Simulation summary

La2Ni4ZnSi3 (P-4m2)
functional: r2SCAN meta-GGA
bulk modulus K: 125 GPa

InCrTaO$_6$ (indium chromium tantalum oxide) (P4$_2$nm, #102)
functional: r2SCAN+U
distance between the nearest chromium and oxygen atoms: 1.89 Å
distance between the nearest tantalum and oxygen atoms: 1.97 Å
distance between the nearest indium and oxygen atoms: 2.10 Å

PrScGe (I4/mmm)
functional: r2SCAN meta-GGA
worst-axis ρ$_{0λ}$: 73.3 ×10⁻¹⁶ Ω m²
spin polarization of the current: 62 %

MgAg$_{14}$Ge (magnesium silver germanide) (Amm2, #38)
functional: r2SCAN meta-GGA
Ag 4d partial density of states at the Fermi level per eV per Ag atom: 0.041
Ge 4s partial density of states at the Fermi level per eV per Ge atom: 0.083
Ge 4p partial density of states at the Fermi level per eV per Ge atom: 0.60

Sc4IrBi2 (I4/mcm)
functional: r2SCAN meta-GGA
formation energy from the elements: -0.86 eV/atom

C1 Ge1 Ta3 (Cmcm, #63)
functional: r2SCAN meta-GGA
stiffness matrix element C$_{44}$: 105 GPa
stiffness matrix element C$_{55}$: 141 GPa
stiffness matrix element C$_{66}$: 173 GPa

Sr2Mg2Cu (C2/c)
functional: r2SCAN meta-GGA
absolute value of eQV_zz/h at the magnesium nucleus: 3.04 MHz
highest-frequency Mg NQR line: 0.885 MHz
V$_{zz}$ at the Cu nucleus: -1.17 ×10²¹ V/m²
electric field gradient asymmetry η at the copper nucleus: 0.17
absolute value of eQV_zz/h at the copper nucleus: 6.24 MHz
highest-frequency Cu NQR line: 3.13 MHz

Sr$_2$Ir$_4$ZnSb$_3$ (strontium iridium zinc antimonide) (P$\bar{4}$m2, #115)
functional: r2SCAN meta-GGA
average Bader charge of Sr: 1.42 e
average Bader charge of Ir: -1.07 e
average Bader charge of Zn: 0.40 e
average Bader charge of Sb: 0.35 e

Ba$_3$Pd$_4$Sb$_4$ (barium palladium antimonide) (Pmmm, #47)
functional: r2SCAN+rVV10
Ba 5d partial density of states at the Fermi level per eV per Ba atom: 0.26
Pd 4d partial density of states at the Fermi level per eV per Pd atom: 0.17
Sb 5s partial density of states at the Fermi level per eV per Sb atom: 0.021
Sb 5p partial density of states at the Fermi level per eV per Sb atom: 0.40

Rb$_4$Mg$_3$Br$_{10}$ (rubidium magnesium bromide) (I4/mmm, #139)
functional: r2SCAN+rVV10
ΔE$_{hull}$: 14 meV per atom
cohesion energy: 3.24 eV/atom
mass density: 3.81 g/cm³

intermetallic Ti$_4$VBi$_2$ (I4/mcm, #140)
functional: r2SCAN meta-GGA
magnetic moment: 0.00 μB per atom

C$_5$H$_8$BF$_3$N$_2$ (P2$_1$/m, #11)
functional: r2SCAN+rVV10
C 2p electron count per atom (filled states): 2.9
band center ε_2p − E$_{VBM}$ of occupied C states: -5.04 eV
H 1s electron count per atom (filled states): 0.6
band center ε_1s − E$_{VBM}$ of occupied H states: -5.49 eV
B 2p electron count per atom (filled states): 1.0
band center ε_2p − E$_{VBM}$ of occupied B states: -6.35 eV

C1 La8 N3 (C2/m, #12)
functional: r2SCAN+rVV10
bulk modulus K: 44 GPa

LiAuP$_2$ (lithium gold phosphide) (Cc, #9)
functional: r2SCAN shifted to the HSE06 gap
RI at 589 nm (along b): 4.23
refractive index at 23° from [001] at a wavelength of 589 nm: 4.24
refractive index at 589 nm for light polarized at 55° to a: 4.66

intermetallic Au$_5$GaSn$_4$ (P1, #1)
functional: r2SCAN meta-GGA
Au 5d partial density of states at the Fermi level per eV per Au atom: 0.089
Ga 4s partial density of states at the Fermi level per eV per Ga atom: 0.086
Ga 4p partial density of states at the Fermi level per eV per Ga atom: 0.39
Sn 5s partial density of states at the Fermi level per eV per Sn atom: 0.080
Sn 5p partial density of states at the Fermi level per eV per Sn atom: 0.47

BaRhGe (barium rhodium germanide) (P4/nmm, #129)
functional: r2SCAN+rVV10
bulk modulus K: 32 GPa

KLiHfF6 (P-31c)
functional: r2SCAN meta-GGA
effective mass of conduction electrons within the a–b plane: 0.72 m0
conduction-band effective mass along c: 0.75 m0

La$_3$ScSb$_2$ (lanthanum scandium antimonide) (Immm, #71)
functional: r2SCAN+rVV10
real part of the relative permittivity at 633 nm: 2.7
dielectric loss factor ε″ at 633 nm wavelength: 9.7

Ag3 As2 O8 (P1, #1)
functional: r2SCAN meta-GGA
cell volume per atom: 15.6 Å³/atom

LaRuSb$_2$ (lanthanum ruthenium antimonide) (P4/nmm, #129)
functional: r2SCAN+rVV10
V$_{zz}$ at the La nucleus: -6.43 ×10²¹ V/m²
electric field gradient asymmetry η at the lanthanum nucleus: 0.00
absolute value of eQV_zz/h at the lanthanum nucleus: 32.0 MHz
highest-frequency La NQR line: 6.86 MHz
V$_{zz}$ at the Ru nucleus: 0.05 ×10²¹ V/m²
electric field gradient asymmetry η at the ruthenium nucleus: 0.00

CaLaAu4 (Imm2)
functional: r2SCAN meta-GGA
DOS at E$_F$ with SOC: 0.54 per eV per atom

Ag2Cr3SbS8 (R-3m)
functional: r2SCAN meta-GGA
V$_{zz}$ at the Sb nucleus: -0.64 ×10²¹ V/m²
electric field gradient asymmetry η at the antimony nucleus: 0.00
absolute value of eQV_zz/h at the antimony nucleus: 8.38 MHz
highest-frequency Sb NQR line: 2.51 MHz

Ba2Zn3Sb2O2 (I4/mmm)
functional: r2SCAN meta-GGA
distance between the nearest zinc and oxygen atoms: 2.15 Å
distance between the nearest zinc and antimony atoms: 2.71 Å
distance between the nearest barium and oxygen atoms: 2.75 Å

Mg$_2$WMoO$_6$ (magnesium tungsten molybdenum oxide) (P2$_1$/c, #14)
functional: r2SCAN+U
onset of opposite-spin states below the top of the valence band: 2.27 eV
width of the fully spin-polarized energy window above the CBM: 0.36 eV

Fe3Co2Pt4 (C2/m)
functional: r2SCAN meta-GGA
formation energy from the elements: -0.26 eV/atom

Ba2ZnSn3 (Pmm2)
functional: r2SCAN meta-GGA
Sn 5p electron count per atom (filled states): 3.5
occupied Sn 5p band centre relative to E$_F$: -2.49 eV

PbLa$_3$VO$_8$ (lead lanthanum vanadium oxide) (Cmcm, #63)
functional: r2SCAN shifted to the HSE06 gap
RI at 589 nm (along a): 2.14
RI at 589 nm (along b): 2.15
real part of the refractive index for E ∥ c at 589 nm: 2.16

Ti$_5$N$_2$ (titanium nitride) (C2/c, #15)
functional: r2SCAN meta-GGA
remark: metallic, and in good metals electrons carry most of the heat
ratio of bulk to shear moduli (K/G): 1.90
longitudinal elastic wave velocity (v$_l$): 8.04 km s⁻¹
transverse elastic wave velocity v$_t$: 4.47 km s⁻¹
mean sound velocity v$_m$: 4.98 km s⁻¹
Debye temperature: 629 K
κ$_{min}$: 1.7 W/(m K)

Ag$_2$MnSnS$_4$ (silver manganese tin sulfide) (I$\bar{4}$2m, #121)
functional: r2SCAN meta-GGA
formation energy from the elements: -0.52 eV/atom

intermetallic Y$_3$Mg$_3$Rh$_2$Zn (P$\bar{6}$2m, #189)
functional: r2SCAN meta-GGA
worst-axis ρ$_{0λ}$: 29.9 ×10⁻¹⁶ Ω m²

As1 Si1 Te2 Zr2 (P$\bar{4}$m2, #115)
functional: r2SCAN+rVV10
optical reflectivity R at 450 nm: 45 %
optical reflectivity R at 550 nm: 42 %
optical reflectivity R at 633 nm: 42 %
optical reflectivity R at 650 nm: 42 %

LiSc2Ir (Fm-3m)
functional: r2SCAN meta-GGA
interband contribution to ε$_2$ at 0.5 eV: 30
interband contribution to ε$_2$ at 0.75 eV: 24
interband contribution to ε$_2$ at 1 eV: 19
interband contribution to ε$_2$ at 1.25 eV: 15
interband contribution to ε$_2$ at 1.5 eV: 13
interband contribution to ε$_2$ at 2 eV: 13